amorphous InGaZnO4 of low density (4.75 g/cm³), O atom (bonded to 3 In and 1 Zn at 2.07 to 2.27 Å), defect-free, quenched sample 1 by HSE06 on r2SCAN geometries (remark: such values missed their lab check; a learned potential made the glass; the sign means little, as η is near 1) → quadrupole coupling C_Q of ¹⁷O -3.23 MHz